DFT results

β-silicon carbide, Zn-for-Si substitution, 1×10²⁰ cm⁻³ of defects in the -2 charge state, neglecting phonon-carrier scattering by r2SCAN + T-matrix and Boltzmann transport (remark: this method missed its lab check on dopants that give free carriers; the defect's scattering is probably a little low) -> average phonon-defect scattering rate at 2 THz 0.21 ns⁻¹, average phonon-defect scattering rate at 3 THz 1.9 ns⁻¹, average phonon-defect scattering rate at 4 THz 17 ns⁻¹, average phonon-defect scattering rate at 6 THz 250 ns⁻¹, average phonon-defect scattering rate at 8 THz 71 ns⁻¹, average phonon-defect scattering rate at 12 THz 87 ns⁻¹